SnGeSi2O8 (P1)
functional: GGA-PBEsol
electron effective mass: 0.69 m_e